| Formula | Space group | System | Method | Remark | Result |
|---|---|---|---|---|---|
| rhombohedral LaAlO3 | - | W_Al, each chemical potential set to the energy per atom of the pure element | hybrid DFT (HSE06) | a hybrid suits this metal reservoir poorly; not checked against measurements | defect formation energy at the valence band maximum (q = -1) 11.44 eV |
| In4AsP3 | P-43m | Pt_i, ordered alloy, at the chemical-potential limit that minimizes the defect formation energy, μ_Pt = -1.37 eV referenced to the element | r2SCAN+rVV10 with HSE06 band edges | a lower state may be missing; an unsure finite-size correction; not checked against measurements | defect formation energy at the valence band maximum (q = +3) 3.09 eV |
| Ga7AlAs8 | F-43m | Zn on Al's site, an ordered alloy, in the growth that favours it most, with chemical potentials relative to the elements of -0.22 eV for Zn and -1.03 eV for Al | r2SCAN with HSE06 band edges + a hydrogenic model with r2SCAN's band mass | not checked against measurements | defect formation energy at the valence band maximum (q = 0) 0.55 eV |
| HfZrO4 | Cmmm | Se on O's site, on the 4j site with 2 Hf + 1 Zr neighbours at a mean 2.10 Å, in the growth that favours it most, with chemical potentials relative to the elements of -0.21 eV for Se and -3.46 eV for O | r2SCAN with HSE06 band edges | the host itself is unstable; the chemical potentials are unsure; not checked against measurements | defect formation energy at the valence band maximum (q = +4) -5.31 eV; defect formation energy at the valence band maximum (q = +3) -2.31 eV; defect formation energy at the valence band maximum (q = +2) -0.66 eV; defect formation energy at the valence band maximum (q = +1) 1.10 eV; defect formation energy at the valence band maximum (q = 0) 2.77 eV; defect formation enthalpy with the Fermi energy at midgap 2.77 eV |
| MgZn3Se4 | P-43m | Be_Mg, alloy with ordered site occupancies, growth conditions best suited to forming the defect, μ_Be − μ_Be(elemental) = -0.17 eV, μ_Mg − μ_Mg(elemental) = -1.24 eV | r2SCAN with HSE06 band edges | not checked against measurements | defect formation energy at the valence band maximum (q = +2) 0.60 eV; defect formation energy at the valence band maximum (q = 0) 0.09 eV; defect formation enthalpy with the Fermi energy at midgap 0.09 eV |
| Bi3SbTe6 | R-3m | Si_i, ordered alloy, at the chemical-potential limit that minimizes the defect formation energy, μ_Si = -0.1 eV referenced to the element | r2SCAN+rVV10 with HSE06 band edges | a lower state may be missing; not checked against measurements | defect formation energy at the valence band maximum (q = +4) 0.36 eV; defect formation energy at the valence band maximum (q = +3) 0.82 eV; defect formation energy at the valence band maximum (q = +2) 1.01 eV; defect formation enthalpy with the Fermi energy at midgap 1.71 eV |
| α-TeO2 | P41212 | Cr_Te, each chemical potential set to the energy per atom of the pure element | hybrid DFT (HSE06) | a hybrid suits this metal reservoir poorly; not checked against measurements | defect formation energy at the valence band maximum (q = -1) -0.20 eV |
| ceria (CeO2) | Fm-3m | Co_i, optimal growth conditions for doping, Co at 0 eV on a chemical-potential scale where the pure element is 0 | r2SCAN with HSE06 band edges | a lower state may be missing; not checked against measurements | defect formation energy at the valence band maximum (q = +4) -4.74 eV; defect formation energy at the valence band maximum (q = +3) -3.91 eV; defect formation energy at the valence band maximum (q = +2) -3.16 eV; defect formation energy at the valence band maximum (q = +1) -0.47 eV; defect formation enthalpy with the Fermi energy at midgap 0.47 eV |
| MgZnO2 | Pmc21 | P_Mg, alloy with ordered site occupancies, growth conditions best suited to forming the defect, μ_P − μ_P(elemental) = -1.41 eV, μ_Mg − μ_Mg(elemental) = -2.66 eV | r2SCAN with HSE06 band edges | the host itself is unstable; the chemical potentials are unsure; not checked against measurements | defect formation energy at the valence band maximum (q = +1) 0.12 eV |
| MgZnSe2 | P-4m2 | Sc_Mg, alloy with ordered site occupancies, growth conditions best suited to forming the defect, μ_Sc − μ_Sc(elemental) = -2.46 eV, μ_Mg − μ_Mg(elemental) = -1.29 eV | r2SCAN+rVV10 with HSE06 band edges | not checked against measurements | defect formation energy at the valence band maximum (q = +1) -1.03 eV; defect formation energy at the valence band maximum (q = -1) 4.89 eV; defect formation enthalpy with the Fermi energy at midgap 0.44 eV |
| zircon-type HfSiO4 | - | Pt_i, optimal growth conditions for doping, Pt at 0 eV on a chemical-potential scale where the pure element is 0 | r2SCAN with HSE06 band edges | a lower state may be missing; an unsure finite-size correction; not checked against measurements | defect formation energy at the valence band maximum (q = +4) -2.13 eV; defect formation energy at the valence band maximum (q = +3) -0.77 eV |
| PbZrO3 | Pbam | W on Pb's site, on the 4h site with 8 O neighbours at a mean 2.73 Å, in the growth that favours it most, with chemical potentials relative to the elements of -2.56 eV for W and 0 eV for Pb | r2SCAN with HSE06 band edges | not checked against measurements | defect formation energy at the valence band maximum (q = -3) 15.36 eV; defect formation energy at the valence band maximum (q = -4) 18.65 eV; defect formation enthalpy with the Fermi energy at midgap 2.29 eV |
| WO3 | P21/c | Au_W, dopant-favourable growth limit, (Δμ_Au, Δμ_W) = (0, -5.96) eV with respect to the elements | r2SCAN with HSE06 band edges | not checked against measurements | defect formation energy at the valence band maximum (q = 0) 6.47 eV; defect formation energy at the valence band maximum (q = -1) 7.89 eV; defect formation energy at the valence band maximum (q = -2) 9.83 eV; defect formation energy at the valence band maximum (q = -3) 11.65 eV; defect formation enthalpy with the Fermi energy at midgap 6.34 eV |
| Mg3CdTe4 | P-43m | Ta_i, ordered structure, atoms exchanged with the bulk elements | hybrid DFT (HSE06) | a lower state may be missing; a hybrid suits this metal reservoir poorly; not checked against measurements | defect formation energy at the valence band maximum (q = -1) 7.74 eV |
| wurtzite InN | P63mc | Ir on In's site, with chemical potentials relative to the elements of -1.17 eV for Ir and 0 eV for In | r2SCAN with HSE06 band edges | an unsure finite-size correction; not checked against measurements | defect formation energy at the valence band maximum (q = +3) 2.06 eV; defect formation energy at the valence band maximum (q = +2) 2.13 eV; defect formation enthalpy with the Fermi energy at midgap 2.81 eV |
| zinc-blende BP | F-43m | Cd on B's site, in the growth that favours it most, with chemical potentials relative to the elements of -0.07 eV for Cd and -0.7 eV for B | r2SCAN with HSE06 band edges | not converged with the cell's size; not checked against measurements | defect formation energy at the valence band maximum (q = +1) 4.51 eV; defect formation energy at the valence band maximum (q = 0) 4.93 eV; defect formation energy at the valence band maximum (q = -1) 5.86 eV; defect formation enthalpy with the Fermi energy at midgap 4.87 eV |
| GaAl3P4 | P-43m | Ta_Al, alloy with ordered site occupancies, growth conditions best suited to forming the defect, μ_Ta − μ_Ta(elemental) = -1 eV, μ_Al − μ_Al(elemental) = -0.44 eV | r2SCAN with HSE06 band edges | not checked against measurements | defect formation energy at the valence band maximum (q = +2) 1.17 eV; defect formation energy at the valence band maximum (q = +1) 1.83 eV; defect formation energy at the valence band maximum (q = 0) 3.13 eV; defect formation energy at the valence band maximum (q = -1) 5.62 eV; defect formation enthalpy with the Fermi energy at midgap 2.98 eV |
| zinc-blende ZnTe | - | Sc_Zn, dopant-favourable growth limit, (Δμ_Sc, Δμ_Zn) = (-2.03, -0.01) eV with respect to the elements | r2SCAN+rVV10 with HSE06 band edges | not checked against measurements | defect formation energy at the valence band maximum (q = +1) 0.11 eV; defect formation energy at the valence band maximum (q = -1) 4.02 eV; defect formation energy at the valence band maximum (q = -2) 6.76 eV; defect formation energy at the valence band maximum (q = -3) 9.19 eV; defect formation enthalpy with the Fermi energy at midgap 1.27 eV |
| tetragonal BaTiO3 | P4mm | K_Ba, each chemical potential set to the energy per atom of the pure element | hybrid DFT (HSE06) | the perfect host is probably unstable at 0 K; not checked against measurements | defect formation energy at the valence band maximum (q = +1) 4.05 eV |
| Al7BN8 | Cm | Li_Al, ordered alloy, Wyckoff position 4b coordinated by 4 N atoms at 1.90 Å on average, in the growth limit that minimizes the defect formation energy, with Li and Al chemical potentials of -0.66 and -2.23 eV referenced to the pure elements | r2SCAN with HSE06 band edges | a lower state may be missing; the host itself is unstable; the chemical potentials are unsure; not checked against measurements | defect formation energy at the valence band maximum (q = -2) 6.93 eV; defect formation enthalpy with the Fermi energy at midgap 1.85 eV |
| YAl3N4 | Cm | Ag on Al's site, an ordered alloy, on the 2a site with 4 N neighbours at a mean 1.96 Å, with the pure elements as reservoirs | hybrid DFT (HSE06) | not checked against measurements | defect formation energy at the valence band maximum (q = -2) 8.93 eV |
| rock-salt PbS | - | Ru_Pb, dopant-favourable growth limit, (Δμ_Ru, Δμ_Pb) = (0, -0.23) eV with respect to the elements | r2SCAN+rVV10 with HSE06 band edges | not checked against measurements | defect formation energy at the valence band maximum (q = +3) 1.61 eV; defect formation energy at the valence band maximum (q = +2) 1.64 eV; defect formation energy at the valence band maximum (q = +1) 1.86 eV; defect formation energy at the valence band maximum (q = 0) 2.44 eV; defect formation energy at the valence band maximum (q = -1) 3.63 eV; defect formation energy at the valence band maximum (q = -2) 4.35 eV |
| Si2CN4 | Aea2 | Sr_Si, for atomic reservoirs at Δμ(Sr) = -3.89 eV and Δμ(Si) = -2.98 eV, zero being the pure element | r2SCAN with HSE06 band edges | the host itself is unstable; the chemical potentials are unsure; not converged with the cell's size; not checked against measurements | defect formation energy at the valence band maximum (q = -2) 8.88 eV; defect formation enthalpy with the Fermi energy at midgap 3.11 eV |
| Pb2ZrTiO6 | R3m | Fe_i, each chemical potential set to the energy per atom of the pure element | hybrid DFT (HSE06) | a lower state may be missing; a hybrid suits this metal reservoir poorly; not checked against measurements | defect formation energy at the valence band maximum (q = +1) -0.39 eV; defect formation energy at the valence band maximum (q = 0) 2.75 eV |
| B-Ta2O5 | C2/c | Br on O's site, on the 4e site with 2 Ta neighbours at a mean 1.91 Å, in the growth that favours it most, with chemical potentials relative to the elements of -1.44 eV for Br and -4.29 eV for O | r2SCAN with HSE06 band edges | an unsure finite-size correction; not checked against measurements | defect formation energy at the valence band maximum (q = +7) -7.93 eV; defect formation energy at the valence band maximum (q = +6) -6.26 eV; defect formation energy at the valence band maximum (q = +5) -5.16 eV |
| hawleyite (CdS) | - | Ar_i, optimal growth conditions for doping, Ar at 0 eV on a chemical-potential scale where the pure element is 0 | r2SCAN with HSE06 band edges | a lower state may be missing; not checked against measurements | defect formation energy at the valence band maximum (q = 0) 2.87 eV; defect formation enthalpy with the Fermi energy at midgap 2.87 eV |
| Al8SbAs7 | F-43m | Pd_i, ordered alloy, at the chemical-potential limit that minimizes the defect formation energy, μ_Pd = -1.31 eV referenced to the element | r2SCAN with HSE06 band edges | a lower state may be missing; the defect may not keep this charge in a larger cell; not checked against measurements | defect formation energy at the valence band maximum (q = +2) 2.20 eV; defect formation energy at the valence band maximum (q = -1) 4.06 eV; defect formation energy at the valence band maximum (q = -2) 6.22 eV |
| InAl3As4 | P-43m | Ba_Al, alloy with ordered site occupancies, growth conditions best suited to forming the defect, μ_Ba − μ_Ba(elemental) = -2.64 eV, μ_Al − μ_Al(elemental) = -1.1 eV | r2SCAN with HSE06 band edges | not converged with the cell's size; not checked against measurements | defect formation energy at the valence band maximum (q = -1) 4.04 eV; defect formation enthalpy with the Fermi energy at midgap 2.96 eV |
| CaF2 | Fm-3m | C_F, each chemical potential set to the energy per atom of the pure element | hybrid DFT (HSE06) | an unsure finite-size correction; not checked against measurements | defect formation energy at the valence band maximum (q = +5) -6.84 eV |
| inverse spinel Zn2SnO4 | P4122 | Ta_Zn, site 4a, first shell 6 × O at 2.13 Å on average, in the dopant's best-case growth limit, with Ta at -3.92 eV and Zn at -0.48 eV versus their elemental reference phases | r2SCAN with HSE06 band edges + a polaron self-interaction correction | a lower state may be missing; not checked against measurements | defect formation energy at the valence band maximum (q = +2) -3.80 eV |
| β-Ga2O3 | C2/m | Fe_Ga, at the 4i position with 6 O nearest neighbours, average bond length 2.00 Å, with elemental reservoirs | hybrid DFT (HSE06) | a hybrid suits this metal reservoir poorly; not checked against measurements | defect formation energy at the valence band maximum (q = +2) -0.27 eV |
| luzonite-type Ga3AlAs4 | - | Bi_Ga, alloy with ordered site occupancies, growth conditions best suited to forming the defect, μ_Bi − μ_Bi(elemental) = 0 eV, μ_Ga − μ_Ga(elemental) = -0.85 eV | r2SCAN with HSE06 band edges | the defect may not keep this charge in a larger cell; not checked against measurements | defect formation energy at the valence band maximum (q = -1) 3.88 eV |